DFT results

Q: What does r2SCAN+rVV10 give for the reaction O-H* + SiCl4 + pyridine → O-SiCl3* + pyridine·HCl (first ligand exchange) on OH-terminated α-cristobalite SiO₂(101) with 4.9 OH nm⁻² as single silanols (1.63 nm² cell)?
A: The μ_after − μ_before for the surface in this step (per cell, outward component, without any gaseous product) is 0.06 e Å.

Q: What does r2SCAN give for C diffusion along the Σ7 (0001) twist grain boundary in hcp Ru (remark: this method missed its lab check)?
A: The Em(C_i) along [31̄2̄0] is 1.89 eV and the Em(C_i) along [1̄54̄0] is 1.89 eV.

Q: What does HSE06 on r2SCAN geometries give for a Ga atom (neighbours O at 1.83, 1.85, 1.90, 1.99 and 2.08 Å; nearest metal Ga at 2.69 Å; 4.86 Å from the defect) at an O vacancy holding one H (charge 0; as H on metal; the missing O was bonded to 3 Ga; nearest metals Ga at 1.9 Å, Ga at 2.1 Å, Ga at 2.1 Å, Ga at 3.1 Å and Ga at 3.6 Å) in Ga₂O₃ (amorphous) (remark: a learned potential made the glass; this form is never the stable one in HSE06)?
A: The atomic s spin population ρs in the PAW sphere is 0.006 electrons, the p component of the local spin magnetization in the PAW sphere is 0.005 electrons and the net spin of d character in the atom's projector augmented-wave sphere is 0.001 electrons.

Task: estimate the r2SCAN on r2SCAN+rVV10 geometries result for a surface Al atom (bonded to 3 N, and to F of the adsorbate; 0.1 Å above the adsorbate-free surface's top heavy atom) beside reacted hexafluoroacetylacetone (enol) (split into C5H2F5O2 (on Al and N) and F (on Al)) on clean AlN(101̄0) (coverage 1.08 per nm²) (remark: other products may be lower).
Answer: ground-state Bader charge of Al 2.43 e and net Bader charge of the core-ionized aluminum atom, core-hole charge included 2.78 e

Task: estimate the HISS result for a normal Al-O bond near the interface of a-Al₂O₃ on beta-Ga₂O₃(2̄01) (1.1 Å into the amorphous Al2O3 from interface 2, total charge 0, reaction: Al-O + H2 → Al-H + H-O) (remark: one path at one site in one model; not checked against measurements).
Answer: Ea,fwd 1.19 eV, Ea,rev 0.09 eV and total-energy change from initial to final state 1.10 eV

Task: estimate the PBEsol + non-self-consistent spin-orbit coupling on rescaled r2SCAN geometries result for a suspended (101)-oriented film, 1.16 nm in thickness, of HfAl₃ (I4/mmm, tetragonal) (D022 structure, 13 atomic layers, both faces Al-terminated and cut 0.90 Å above the next Al layer, 300 K, current along [1-1-1]) (remark: not checked against measurements; partly reconstructed from the ideal cut).
Answer: ballistic electrical conductance per unit width with a rigid -0.2 eV shift of the Fermi level 6.80 G₀/nm, ballistic electrical conductance per unit width with a rigid -0.1 eV shift of the Fermi level 6.20 G₀/nm, ballistic electrical conductance per unit width with a rigid +0.1 eV shift of the Fermi level 4.28 G₀/nm and ballistic electrical conductance per unit width with a rigid +0.2 eV shift of the Fermi level 3.75 G₀/nm

Q: What does HSE06 give for interstitial O near the interface of amorphous Hf0.5Zr0.5O2 on amorphous SiO2 (5.8 Å into the amorphous Hf0.5Zr0.5O2 from interface 2, bonded to 2 O at charge +2, bonded to 1 Hf + 2 Zr at charge -2) (remark: one site in one model)?
A: The total spin magnetisation in charge state 0 is 0.00 μ_B, the nearest-neighbor distance of the O atom, to O, charge state 0 is 1.421 Å and the IAO charge of the O atom, charge state 0 is -0.42 e.

Task: estimate the r2SCAN result for Na at the Si position in NbSi₂ (P6₂22, hexagonal) (remark: not checked against measurements).
Answer: Na impurity formation energy, referenced to bulk Na and bulk Si 3.19 eV

Q: What does r2SCAN+rVV10 give for the etch step COF2(g) → COF (on 2 Si) + F (on 1 Si) (COF2 breaking its C-F bond) on bare Si(100), with buckled dimers (p(2×2)) (1.18 nm² cell) (remark: the path starts from an adduct; the saddle covers only a later part of the step)?
A: The zero-point energy contribution to the activation energy from the adsorbed state is -0.03 eV.

Task: estimate the optB88-vdW//rev-vdW-DF2 result for Cl–H bond scission in HCl* to give Cl* and H* on Si-terminated tetragonal WSi₂(112) in the presence of 7.2 preadsorbed N per nm² (1.24 nm² cell) (remark: the same calculation in rev-vdW-DF2 missed its lab check on clean surfaces' barriers; the surface itself rearranges; the saddle has no imaginary mode on a rigid slab).
Answer: reverse activation energy relative to the separately adsorbed products 1.99 eV

Task: estimate the DD-PBE0 on HSE06 geometries result for F at the C position complexed with vanadium at the Si position in 4H-SiC (4H polytype, charge +3, spin 1/2, on the quasi-cubic site of C and the quasi-cubic site of Si, about C1 symmetry, nucleus: Si with 4 C at 1.85 to 1.94 Å and 1 V at 2.62 Å, 2.62 Å from the atom with the most spin).
Answer: net spin within the atom's Voronoi cell 0.018 electrons

Task: estimate the r2SCAN+rVV10 result for the removal of one surface atom as GeI2(g) on bare buckled-dimer Ge(100), p(2×2) cell, following iodine adsorption to 3.1 × 10¹⁴ cm⁻² (1.28 nm² cell) (remark: not checked against measurements; an upper bound).
Answer: energy required for removal at the least strongly held site found, any ligands being taken from the surface 3.92 eV